Crystal & Symmetry & System & measured & Theory & Result \\
\hline
Sr$_{3}$Ca$_{2}$O$_{5}$ & C2/m & (010) slab, t$_{film}$ = 7.0 Å & - & DFT-PBE & ionization potential (IP) 2.63 eV \\
Na$_{2}$Li$_{2}$SeS$_{3}$ & P3m1 & - & - & PET-OMat-S (machine-learned potential) & maximum phonon frequency at Γ (simulation cell) 407.4 cm^-1 \\
SiGe$_{5}$N$_{8}$ & I-4 & neutral Ge vacancy (site 1 of 2), periodic cell with 28 atoms & - & DFT (r2SCAN) & M$_{tot}$ per cell 4 μB; highest spin moment of any atom 0.560 μB \\
AlN (aluminum nitride) & - & (10-10) slab, t$_{film}$ = 8.1 Å & bulk AlN (hexagonal, P63mc): band gap 5.9 eV (293 K) & HSE06@PBE & theoretical minimum direct band gap 3.845 eV \\